Q: What does LDA give for VTaSi2 [#47]?
A: The average DOS within approximately ±0.2 eV of the Fermi level is 0.594 states/eV per atom and the average v_F is 5.283 10⁵ m/s.

Q: What does LAK give for Hf2Nb2TaC5 [#160]?
A: The average DOS within approximately ±0.2 eV of the Fermi level is 0.261 states/eV per atom.

Q: What does PBEsol give for PtPdSi [#6] ((001) plane strained biaxially by +1.5%)?
A: The average DOS within approximately ±0.2 eV of the Fermi level is 0.208 states/eV per atom, the E_strained − E_unstrained is 4.124 meV/atom and the ⟨σ_∥⟩ (tension positive) is 2.949 GPa.

Q: What does PBEsol give for TiVAl2 [#123]?
A: The average DOS within approximately ±0.2 eV of the Fermi level is 0.764 states/eV per atom and the average v_F is 3.730 10⁵ m/s.

Q: What does PBEsol give for ScAu2 [#139]?
A: The average DOS within approximately ±0.2 eV of the Fermi level is 0.341 states/eV per atom and the average v_F is 5.839 10⁵ m/s.

Task: estimate the LDA result for D022 titanium trialuminide (at 1.5 gigapascals).
Answer: average DOS within approximately ±0.2 eV of the Fermi level 0.421 states/eV per atom and average v_F 4.667 10⁵ m/s

Q: What does r2SCAN give for Hf5Nb3 [#6]?
A: The average DOS within approximately ±0.2 eV of the Fermi level is 1.026 states/eV per atom.

Q: What does PBE give for Ru2CoCu [#47] ((001) plane strained biaxially by +1.5%) (remark: doubtful)?
A: The average DOS within approximately ±0.2 eV of the Fermi level is 1.377 states/eV per atom and the average v_F is 2.959 10⁵ m/s.

Q: What does PBEsol give for W2Rh3Co3 [#38]?
A: The average DOS within approximately ±0.2 eV of the Fermi level is 0.666 states/eV per atom, the spin polarization P close to the Fermi level is -7.58 % and the largest atomic spin magnetic moment is 0.572 μ_B.

Task: estimate the r2SCAN result for In3PSb2 [#156] (remark: doubtful).
Answer: average DOS within approximately ±0.2 eV of the Fermi level 0.029 states/eV per atom

Task: estimate the LDA result for TiWCu2 [#25].
Answer: average DOS within approximately ±0.2 eV of the Fermi level 0.807 states/eV per atom and average v_F 3.782 10⁵ m/s

Q: What does PBEsol give for PtCu [Amm2]?
A: The average DOS within approximately ±0.2 eV of the Fermi level is 0.816 states/eV per atom and the average v_F is 4.539 10⁵ m/s.

Task: estimate the PBE result for Ni2SiGe [#26] (under uniaxial strain of -0.75% in the [010] direction).
Answer: average DOS within approximately ±0.2 eV of the Fermi level 0.298 states/eV per atom, E_strained − E_unstrained 0.268 meV/atom and uniaxial stress (tension positive) -0.917 GPa

Q: What does PBE give for nickel(II) telluride [#194] (lattice fixed to that of PdTe)?
A: The average DOS within approximately ±0.2 eV of the Fermi level is 0.742 states/eV per atom, the average v_F is 4.322 10⁵ m/s and the largest atomic spin magnetic moment is 0.000 μ_B.

Q: What does PBEsol give for a nanosheet of ZrTiSe3Te (remark: doubtful)?
A: The average DOS within approximately ±0.2 eV of the Fermi level is 0.254 states/eV per atom.

Task: estimate the PBEsol result for PdNiSi2 [#31].
Answer: average DOS within approximately ±0.2 eV of the Fermi level 0.291 states/eV per atom